Simulation summary

Compound & Space group & Case & Theory & Remark & Result \\
\hline
AlN & - & C–vacancy defect pair (CN–VN), charge 0, Cs symmetry, atom: the defect's C, with 4 Al as neighbours & RPBE at r²SCAN's lattice & - & single-atom (Einstein) wavenumber (stiffest axis, with all other atoms held) 795 cm-1 \\
HfO$_{2}$ on Si(001) with an interfacial SiO$_{2}$ layer & - & Si atom (bonded to 3 O at 1.66 to 1.67 Å and 1 Hf at 3.08 Å; 1.4 Å from the defect's centre; 2.6 Å into the amorphous SiO2 from the Si/SiO2 interface at the channel's lower face) at an O vacancy (charge 0; 2.6 Å into the amorphous SiO2 from the SiO2/HfO2 interface nearest the channel's lower face) in a stack & PBEsol ΔSCF on HSE06 geometries & atoms' shifts narrowly missed their lab check; one small model of the interface; the frozen core made Si's shifts 12% too large in test molecules & core-level Si 2p binding-energy shift (relative to the same atom without the defect) -1.27 eV; initial-state part of the Si 2p shift (relative to the same atom without the defect) -0.65 eV; final-state (screening) part of the Si 2p shift (relative to the same atom without the defect) -0.62 eV \\
AsGa & #216 & Sn_Ga at the As core of the perfect 60° dislocation, Burgers vector 1/2⟨110⟩, line along ⟨110⟩, glide plane (111), core structure: glide set, with a 5/7 ring and a single period, one defect per 16.0 Å of line & r²SCAN & this method missed its lab check in Si; includes the potential of a charged line, which depends on the cell & binding energy to the dislocation (positive if they attract, Fermi level 0.16 eV above the valence band) 0.29 eV; binding energy to the dislocation (positive if they attract, Fermi level 0.72 eV above the valence band) 0.29 eV \\
the gas-phase ion-pair formation e⁻ + V(NtBu)Cl3 → V(NtBu)Cl2⁺ + Cl⁻ + e⁻ & - & - & ωB97M-V//ωB97X-D3(BJ) & not checked against measurements & thermochemical threshold energy at 0 K 8.39 eV \\
NH$_{3}$-facilitated reaction of water with SiH(OH)$_{2}$-SiH$_{3}$ (a silicon cluster model) that breaks the Si–Si bond in aqueous solution & - & with 3 extra explicit water molecules and 1 M etchant, via an associative route & ωB97M-V/C-PCM//B3LYP-D4 & this method missed its lab check & Gibbs energy barrier at 25 °C (largest rise from the reactants or any minimum reached first) 52.6 kJ/mol; log10 of the Eyring rate per bond in s⁻¹ (25 °C, 1 mol/L of etchant) 3.6 \\
zircon-type HfO$_{4}$Si & - & P–Y defect pair (PSi–YHf), charge +1, spin 1/2, about Cs symmetry, nucleus: O with 1 Si at 1.69 Å, 1 Hf at 2.25 Å and 1 Y at 2.48 Å, with the most spin & HSE & - & net p spin on the atom (in its PAW sphere) 0.579 electrons \\
reaction Ir(cod)(Cp)* + O* → Ir(Cp)* + cyclo[CH(O)CH2CH2CHCHCH2CH2CH]* on Ir(211) & - & cod: 1,5-cyclooctadiene & r²SCAN+rVV10//rev-vdW-DF2 & this method puts whole depositions too far uphill; an adsorbate's ring lies on the surface, and has nearly left its metal & reaction energy (each species adsorbed separately) -0.88 eV \\
one adsorbed H atom on the bare (110) surface of InP & - & - & transition-state theory on rev-vdW-DF2 with r²SCAN+rVV10's prefactor & the same calculation in r2SCAN+rVV10 missed its lab check on barriers & rate per path of hopping in the easiest direction (25 °C) 8.1e-08 s⁻¹; rate per path of hopping in the easiest direction (100 °C) 0.0010 s⁻¹; rate per path of hopping in the easiest direction (250 °C) 48 s⁻¹; rate per path of hopping in the easiest direction (400 °C) 20000 s⁻¹ \\
Si & - & Bi–Te defect pair (BiSi–TeSi), charge-state-specific ground-state geometry & DD-r²SCAN & the pair may not be bound & relaxation volume (charge +3, Fermi level at the valence band top) 29.3 Å³; relaxation volume (charge +3, Fermi level at the conduction band bottom) 21.1 Å³; slope of the formation energy with tensile biaxial strain in the (001) plane (charge +3, Fermi level at the valence band top) -229 meV/%; slope of the formation energy with tensile strain under uniaxial stress along [110] (charge +3, Fermi level at the valence band top, minimum over orientations) -114 meV/%; slope of the formation energy with tensile strain under uniaxial stress along [110] (charge +3, Fermi level at the valence band top, maximum over orientations) -100 meV/% \\
gaseous SbBr & - & name: antimony monobromide & binary-encounter-Bethe (BEB) theory on G0W0 levels//ωB97X-D3(BJ) & not checked against measurements & total electron-impact ionization cross section at 10 eV 0.452 Å²; total electron-impact ionization cross section at 12 eV 1.33 Å²; total electron-impact ionization cross section at 15 eV 3.25 Å²; total electron-impact ionization cross section at 20 eV 5.71 Å²; total electron-impact ionization cross section at 30 eV 8.38 Å²; total electron-impact ionization cross section at 50 eV 9.67 Å² \\
amorphous HfO2 with 6.7 OH per nm², then modified (added HCl: 0.8 per nm²) & - & recoil ejection of Cl from the surface, Cl atom 1.27 Å below the topmost atom, with 1 Cl-Hf bond to the surface, 6.928 eV recoil along the outward surface normal, 1.19 nm² cell, 0 K, single trajectory & r²SCAN molecular dynamics & a learned potential made the glass & force pulling the Cl back (at 67.2 fs) 0.67 eV/Å \\
amorphous In-Ga-Zn-O (In:Ga:Zn = 1:1:2) & - & O atom (bonded to 1 Ga and 2 Zn; 3.43 Å from the defect) at an O vacancy with one H 4.3 Å away (charge -1; as H on metal; the missing O was bonded to 2 In and 2 Zn; the metals nearest to the vacant site are In at 1.7 Å, Zn at 1.9 Å, Zn at 2.0 Å, Zn at 2.6 Å and Zn at 3.3 Å) & r²SCAN & not checked against measurements; a learned potential made the glass; it may ionize in a larger cell; metals trap two of the electrons, and in HSE06 such forms are almost never as stable as charge +1; includes a lasting rearrangement of the glass; without the cell's charged background, about 0.2 eV higher per unit of positive charge; with the core hole its sign may differ & initial-state O 1s binding-energy shift (relative to its element's mean in the defect-free film) -0.73 eV; initial-state O 1s binding-energy shift (relative to the same atom without the defect) -0.33 eV \\
4H-CSi & - & S-for-C substitution (SC), 4H polytype, charge +1, spin 1/2, on the hexagonal site of C, about Cs symmetry, nucleus: Si with 4 C at 1.87 to 1.89 Å, 3.12 Å from the atom with the most spin, mean of 2 alike & DD-PBE0 on HSE06 geometries & rough, as it's sensitive to the k-mesh; the isotropic part lacks core polarization & isotropic ²⁹Si hyperfine coupling a -20.8 MHz; axial ²⁹Si hyperfine coupling b (A∥ = a + 2b) -1.39 MHz \\
wurtzite GaN & P63mc & Ca on Ga's site next to interstitial F, charge -2, Cs symmetry, local vibrational mode: the 8th highest of 8 found about its light atoms, in a phonon gap & r²SCAN & its lab check passed, but had no case like this; further local modes may be missing & harmonic wavenumber 375 cm-1 \\
bare tetragonal SrTiO3(001), TiO2-ended & - & ordered monolayer of the sulfonic acid C4H10O3S (R-SO3H → RSO3* + H*, R = butyl, H* on a surface anion), 2-molecule cell, 2.2 molecules/nm² & optB88-vdW on rev-vdW-DF2 geometries & this kind of calculation missed its lab check; such changes were mostly too negative & change in work function on coating (the step in the vacuum level, with no band bending) -0.10 eV \\
oxygen vacancy occupied by two hydrogen atoms in low-density amorphous InGaZnO$_{4}$ (4.75 g/cm³) & - & site-averaged value & HSE06 (relaxed in HSE06) + transition-state theory with r²SCAN prefactors & a learned potential made the glass; not checked against measurements & log10 of the lowest-barrier hop's rate per second (charge 0, H moves among the metals, at 100 °C) 2.9; log10 of the lowest-barrier hop's rate per second (charge 0, H moves among the metals, at 250 °C) 5.9; log10 of the lowest-barrier hop's rate per second (charge 0, H moves among the metals, at 400 °C) 7.5 \\
formation of CH$_{2}$CH$_{2}$I* and H* from CH$_{3}$CH$_{2}$I* on the Ru(0001) slab with Cp preadsorbed at a surface density of 1.9 nm⁻² & - & A = 1.59 nm² & RPBE//rev-vdW-DF2 & the saddle is mainly another motion than the bond's breaking; a reactant or product has no intact minimum; further bonds break past the saddle & activation barrier from the adsorbed reactant 0.23 eV \\
MgZnSe2 & P-4m2 & Sn on Mg's site, an ordered alloy & G0W0 from r²SCAN + r²SCAN+rVV10 relaxation energies & the host's gap may be too narrow; not converged with the cell's size; not checked against measurements & transition level above valence band (+2/+1) 1.69 eV; transition level above valence band (+1/0) 2.05 eV \\
formation of SiH$_{2}$ClSiCl$_{3}$ from SiHCl$_{3}$ and SiHCl via gas-phase insertion & - & - & PW6B95-D3(BJ)//ωB97X-D3(BJ) & - & reaction enthalpy at 298 K -186.1 kJ/mol \\
amorphous InZnO_x (In/Zn = 1/3) & - & Zn atom (bonded to 4 O at 1.91 to 1.97 Å), quenched sample no. 7, free of defects & r²SCAN & such values missed their lab check; a learned potential made the glass & quadrupole coupling C_Q of ⁶⁷Zn -15.5 MHz; field-gradient asymmetry η 0.77 \\
interstitial O near the interface of amorphous SiO2 on amorphous InGaZnO4 & - & 5.7 Å into the amorphous InGaZnO4 from interface 1, bonded to 1 In + 1 O + 1 Zn at charge +2, bonded to 2 Ga + 1 In + 1 Zn at charge -2 & TASK & one site in one model; a metastable level in HSE06; the glass itself may hold the carrier; includes a wider rearrangement of the stack; the defect moves or rebonds away from this site; not converged with the cell's size; its depth differs with its charge; the same calculation in HSE06 missed its lab check & transition level above valence band of amorphous InGaZnO4 (-1/-2) 0.74 eV \\
Sb at the coincidence-site interface formed by joining Cu(111) to Ru(0001) & - & most compressed Cu site, 0.72 nm² per solute atom, 13:12 surface-cell supercell match, 16.1° in-plane twist, strain of -2.7% and -2.7% applied to Ru & r²SCAN & not checked against measurements; an idealized interface, with no sites tried inside the Ru & segregation energy from a substitutional site in bulk Cu (negative if bound) 0.08 eV \\
an extra Ru atom in amorphous CaMgSi2O6 & - & charge -1, Fermi level at mid-gap, mean over cells' lowest sites & PBEsol on r²SCAN geometries & not checked against measurements; a learned potential made the glass & solution energy (against bulk Ru) 5.08 eV; solution energy (against a free Ru atom) -2.69 eV \\
F-doped amorphous In-Ga-O (one F_O, In:Ga = 3:1) & - & at an O site with original In–O bond lengths of 2.06, 2.07 and 2.10 Å & r²SCAN & a learned potential made the glass; not checked against measurements; one site in one model & Fermi level, counted upwards from the conduction band minimum, at which the ion takes two electrons and parts into a neutral O vacancy and a distant ion (charge +1) 1.17 eV \\
Mo(CO)6 adsorbed on Mo(321) precovered with 6.6 CO per nm² & - & 1.67 nm² cell & rev-vdW-DF2 & an adsorbed state may be short-lived & net Bader charge on the adsorbate -3.63 e; work function change on adsorption 0.21 eV; highest harmonic wavenumber of the adsorbate 2041 cm-1 \\
NTi & #225 & type-B close-packed step edge with a triangular microfacet on the Ti-terminated (111) face, unreconstructed single-layer step, vicinal (553) surface, terrace width 11.2 Å, second most stable edge termination in PBEsol at mid-range chemical potentials, lowest-coordinated atom Ti (CN 2), deficit of 0.33 N atoms per period relative to bulk and terraces, for the Ti atom with CN 4 (cutoff 2.53 Å) & GGA-PBEsol & - & outward displacement from the bulk site (normal to the vicinal surface) -0.15 Å; mean change in its bond lengths from the bulk -2.2 %; centre of its occupied d states (relative to the Fermi level) -2.88 eV \\
amorphous In-Ga-Zn oxide (In:Ga:Zn = 1:4:1) & - & O atom (bonded to 2 In and 2 Ga at 1.97 to 2.16 Å), defect-free, quenched sample 3 & HSE06 on r²SCAN geometries & such values missed their lab check; a learned potential made the glass & quadrupole coupling C_Q of ¹⁷O -3.05 MHz \\
interstitial hydrogen in amorphous indium gallium oxide (In:Ga = 1:2) & - & site-averaged value & HISS + transition-state theory with r²SCAN prefactors & a learned potential made the glass; not checked against measurements; in r2SCAN it would probably ionise first at some sites; a larger cell would probably lower r2SCAN's barrier at some sites & log10 of the lowest-barrier hop's rate per second (charge -1, from H on metal to a hydroxyl, at 250 °C) 0.2 \\
bridged organosilica glass (SiCOH) with 25% CH$_{2}$ and 75% O bridges (simulated as Si$_{32}$C$_{16}$O$_{48}$H$_{32}$) & - & reaction Si-O + CH3OH → Si-OCH3 + H-O of one molecule with one Si-O bond, in the cleavage product of an individual 1.63 Å Si–O bond chosen for a low-lying transition state, target Si bearing 4 O, departing O shared by 2 Si, bridging angle 134° & r²SCAN+rVV10 & the glass is a bond-switching model & Bader charge of the attacked Si 3.25 e; Bader charge of the leaving O -1.52 e; Bader charge of the molecule's O -1.39 e; Bader charge of the transferred H 0.69 e \\
amorphous GaZnO_x (Ga/Zn = 5/1) & - & O atom (bonded to 2 Ga and 1 Zn; 3.50 Å from the defect) at interstitial H (charge -1; as H on metal; nearest metals Zn at 1.7 Å, Ga at 1.7 Å, Zn at 2.5 Å, Ga at 2.9 Å and Ga at 3.1 Å) & LAK on r²SCAN geometries & such values missed their lab check; a learned potential made the glass; usually not the lowest form at this charge & quadrupole coupling C_Q of ¹⁷O -5.06 MHz \\
hydroxylated α-cristobalite SiO$_{2}$(101) with 4.9 single silanols per nm² & - & etch step (*O)3Si(OH) + HF(g) + NH3(g) → (*O)3SiF + H2O(g) + NH3(g) (HF replacing OH, with NH3 as the proton's relay), cell area 1.63 nm² & ωB97M-V//r²SCAN+rVV10 with a CCSD(T) cluster correction & r2SCAN+rVV10 missed its lab check on barriers; a higher saddle may lie on the way; the saddle covers only a later part of the step; the saddle covers only part of the step & reverse barrier (from the adsorbed products) 0.80 eV \\
regular Si-Si bond near the SiO$_{2}$/Si(001) interface with an S atom added & - & z = 0.2 Å into amorphous SiO$_{2}$, with z = 0 at interface 2 & HSE & one site in one model; shallow levels aren't counted; includes a wider rearrangement of the stack & stable charge across the gap of Si 0.00 e \\